Calculated properties

| compound | symmetry | case | lab value | method | remark | result |
|---|---|---|---|---|---|---|
| rhombohedral CoOsF<sub>6</sub> | R-3, No. 148 | - | - | CHGNet 0.3.0 (machine-learned potential) | - | elastic stiffness coefficient c<sub>44</sub> 25.42 GPa; VRH Poisson's ratio 0.228; aggregate compressional wave velocity V<sub>P</sub> 3.079 km s⁻¹; polycrystalline shear wave velocity 1.829 km s⁻¹; Debye temperature from elastic wave velocities 252.7 K |
| monoclinic Pb<sub>4</sub>SnSe<sub>2</sub>Te<sub>3</sub> | Cm, No. 8 | (010) surface, t<sub>film</sub> = 8.9 Å | - | HSE06 hybrid DFT | - | E<sub>vac</sub> − E<sub>VBM</sub> 4.93 eV |
| Ba4Mg4As3PO2 | Amm2 | - | - | M06-SX | doubtful: it includes the strain energy of another functional's geometry | enthalpy of mixing ΔH<sub>mix</sub> from the I4/mmm end members Ba<sub>2</sub>Mg<sub>2</sub>As<sub>2</sub>O and Ba<sub>2</sub>Mg<sub>2</sub>P<sub>2</sub>O 1.345 meV atom⁻¹ |
| monoclinic SrAg<sub>5</sub>Al<sub>7</sub> | Cm, No. 8 | point defect H<sub>i</sub><sup>0</sup>, periodic cell with 26 atoms | - | r2SCAN+D3(BJ)+SOC | - | DOS within ~0.4 eV of E<sub>F</sub> 0.234 states/eV per atom |
| monoclinic Mg<sub>2</sub>HfO<sub>4</sub> | C2/m, No. 12 | (100) surface, t<sub>film</sub> = 21.1 Å | - | HSE06 hybrid DFT | - | calculated minimum vertical band gap 5.594 eV |
| tetragonal CrNi<sub>5</sub> | P4/mmm, No. 123 | (110) surface, t<sub>film</sub> = 8.6 Å | - | HSE12 | - | DOS within ~0.2 eV of E<sub>F</sub> 0.169 states/eV per atom; near-E<sub>F</sub> spin polarization 1.21 %; highest spin magnetic moment among all atomic sites 4.069 μB |
| silver manganese aluminum sulfide (Ag2MnAlS4) | I-4 | V_{Ag}^{0} defect (site 2 of 2), supercell of 32 atoms | - | PBEsol+DMFT | - | largest long-lived d-shell local moment in the paramagnetic state 4.120 μB; max. instantaneous d moment 4.228 μB |
| cubic V<sub>7</sub>Pt | Im-3m, No. 229 | point defect Ni<sub>Pt</sub>, 1 out of 4 | - | r2SCAN meta-GGA | - | substitution energy 1.61 eV |
| CuAu-ordered CuInS2 | P-4m2 | - | CuInS2 (I-42d): band gap = 1.53 eV (bulk) | HSE06 hybrid DFT | - | calculated largest eigenvalue gap in the neighborhood of the Fermi level 1.200 eV; calculated electronic gap between occupied and empty levels 1.200 eV |
| rhombohedral BaSrPtSi | R3m, No. 160 | - | - | r2SCAN meta-GGA | - | calculated bandgap energy 0.00 eV |
| orthorhombic Ta<sub>2</sub>W<sub>5</sub>Mo | Pbam, No. 55 | - | - | r2SCAN meta-GGA | - | DOS within ~0.4 eV of E<sub>F</sub> 0.398 states/eV per atom |
| monoclinic V<sub>4</sub>CrMo<sub>4</sub> | C2/m, No. 12 | - | - | SevenNet-l3i5 (machine-learned potential) | - | B<sub>0</sub> 226 GPa |